Calculated properties

Crystal; Space group; System; Theory; Remark; Result
the reaction AlH(CH3)2Br* + TiBr3* → Al(CH3)2Br* + TiHBr3* on Al-terminated γ-TiAl(110); -; -; harmonic transition-state theory on rev-vdW-DF2; "this method missed its lab check on barriers; a bond is so stretched that an adsorbate may be little more than its pieces; close to its periodic image, so may depend on the cell's size; the barrier may be far too high, as the path may not begin at the reactant's lowest pose; only an estimate, as no saddle converged"; "log10(kf/s⁻¹) at 200 °C, per site at unit coverages 7.9; log10(kf/s⁻¹) at 300 °C, per site at unit coverages 8.7; log10(kf/s⁻¹) at 400 °C, per site at unit coverages 9.2"
wurtzite AlN with Zn on 8.33% of the cation sites and Si on 8.33% of the cation sites; -; (0001) film at -2% biaxial strain, one quasi-random Al40Zn4Si4N48 cell, uniform polarization reversal through the layered hexagonal structure; DFT-r2SCAN; "the same calculation in r2SCAN+rVV10 missed its lab check; real films switch at far lower fields"; "ideal coercive field from the steepest point of the switching energy profile, forward 48.8 MV/cm; homogeneous-switching coercive field from the path's steepest slope, backward 49.0 MV/cm"
gas-phase abstraction from IrCl3 by atomic hydrogen to form IrCl2 and HCl; -; -; transition-state theory with Eckart tunneling on PW6B95-D3(BJ)//ωB97X-D3(BJ); "not checked against measurements; in ωB97M-V at 300 °C it's limited by collisions, so only an upper bound; overstated, as the saddle lies below the reactants; strong spin-orbit coupling is left out"; "log10 k at 100 °C (high-pressure limit, k in cm³ molecule⁻¹ s⁻¹) -8.7; log10 k at 200 °C (high-pressure limit, k in cm³ molecule⁻¹ s⁻¹) -8.6; log10 k at 300 °C (high-pressure limit, k in cm³ molecule⁻¹ s⁻¹) -8.6; log10 k at 400 °C (high-pressure limit, k in cm³ molecule⁻¹ s⁻¹) -8.5"
*CH3C → *CH2C + *H on the Ni/Si-terminated NiSi(111) facet; -; -; r2SCAN+rVV10//rev-vdW-DF2; the same calculation in rev-vdW-DF2 missed its lab check; forward activation barrier from the adsorbed reactant 0.83 eV
gas-phase dissociative ionization e⁻ + SiH3CH2SiH2Me → SiH3CHSiH2CH3 + H⁺ + 2 e⁻; -; parent molecule: 1,3-disilabutane; CCSD(T)//ωB97X-D3(BJ); not checked against measurements; thermochemical threshold at 0 K 17.80 eV
amorphous In-Ga oxide (In:Ga = 1:1); -; "metal with the most spin at an O vacancy holding one H (charge 0; with one electron trapped on metals)"; LAK on r2SCAN geometries; "not checked against measurements; a learned potential made the glass; the isotropic part lacks core polarization; such forms are almost never the stable ones; some sites may ionize in a larger cell"; "isotropic ¹¹⁵In hyperfine coupling (mean over 4 sites where that is In) 6059 MHz; minimum isotropic ¹¹⁵In hyperfine coupling constant among 4 sites where that atom is In 3383 MHz; maximum isotropic ¹¹⁵In hyperfine coupling constant among 4 sites where that atom is In 8032 MHz; scatter (1σ) of the isotropic ¹¹⁵In hyperfine coupling (over 4 sites where that is In) 2223 MHz"
bare C54-TiSi2(001); -; "tetrakis(dimethylamido)hafnium adsorbed on a full inhibitor layer of pyridine (bound by pyridine → C5H4N* + H*; 3.8 per nm²), 1.57 nm² cell, gas at 10 Pa"; transition-state theory on optB88-vdW//r2SCAN+rVV10; "not checked against measurements; the slab has a lower form; with estimated vibrations"; log10 θeq of the intact molecule at 250 °C, neglecting reactions -7.2
B(OH)3(aq) + H2O = B(OH)4⁻ + H⁺; -; -; DLPNO-CCSD(T)/CBS//B3LYP-D4 plus ωB97M-V/SMD solvation with no outer waters and a literature proton hydration energy; "the same calculation in ωB97M-V/SMD missed its lab check; the method's mean absolute error on like measurements is 4.4 log units"; pKa value at 25 °C 15.1
HF on 4H-SiC(000-1) terminated by one H atom per surface C atom; -; coverage 1.02 per nm², intact; r2SCAN+rVV10; -; "minimum non-bonding H···H separation, adsorbate to surface 2.01 angstrom; largest Δr(F–H) upon adsorption 0.008 angstrom"
zinc-blende GaP; F-43m; Si migration by the interstitial mechanism, path: the lowest for long-range travel, charge 0; DFT-PBEsol; not checked against measurements; migration energy ΔEm 0.58 eV
amorphous Al2O3 capped with amorphous ZrO2; -; "O atom (bonded to 3 Al at 1.78 to 1.84 Å; 3.4 Å from the defect's centre; 4.6 Å into the amorphous Al2O3 from the interface) at an O vacancy (charge +2; 5.2 Å into the amorphous Al2O3 from the interface) in a stack"; DFT-HSE06; "one small model of the interface; includes a wider rearrangement of the stack"; ground-state intrinsic atomic orbital charge q_IAO of O -0.89 e
amorphous HfO2 with 6.7 F per nm²; -; etch step *HfF5 + HCl(g) → *HfF5-Cl + H (on 1 O) (HCl splitting its H-Cl bond), at a site where one Hf atom starts bonded to F at 1.89, F at 2.06, F at 2.09, F at 2.15, F at 2.16, O at 1.96 Å, 1.19 nm² cell; r2SCAN+rVV10; "one patch of a glass that a learned potential made; one site of one small amorphous model; the surface is metastable, as it has a lower form"; "hafnium-chlorine distance in the transition-state geometry, for the bond that forms 2.87 angstrom; chlorine-hydrogen distance in the transition-state geometry, for the bond that breaks 1.43 angstrom; lower bound for the TS imaginary mode (magnitude) 172 cm⁻¹"
the sublimation 1/2 Ti2(OiPr)4Cl4(s) → TiC6Cl2H14O2(g); -; molecular crystal, space group P21/c, 2 formula units per primitive cell; rev-vdW-DF2; "this method missed its lab check on differences between like compounds; probably too high, as the crystal has no thermal expansion or disorder; a very soft mode may overstate the entropy and pressure"; ΔS_sub(298 K, 1 bar) 282 J/(mol K)
V_O in Mo(110)/a-Al2O3/Mo(110); -; 1.1 Å from the electrode's outer plane at interface 1, at a site bonded to 1 Al + 3 Mo, 8.9×10¹³ per cm²; DFT-HSE06; one site in one model; change in the electrode's Bader electron count caused by the defect 1.14
gas-phase dissociative electron attachment e⁻ + Rh(MeCp)(C2H4)2 → Rh(C2H4)2⁻ + MeCp; -; -; B2GP-PLYP-D3(BJ)//ωB97X-D3(BJ); not checked against measurements; thermochemical threshold at 0 K 2.52 eV
T-phase (P42/nmc) Hf0.5Zr0.5O2 (101) film with 6 layers of metal ions and vacuum on both sides; -; indexed on a 3.6 × 3.6 × 5.2 Å cell, Hf and Zr in alternate planes, bare, doped with 1 Ti for Hf per 45 Å² cell, dopants in the outermost cation layer; r2SCAN on r2SCAN+rVV10 geometries; "the same calculation in r2SCAN+rVV10 missed its lab check; the doped film is only metastable"; ΔE_seg(Ti) referenced to the slab centre (favourable if < 0) -0.065 eV per Ti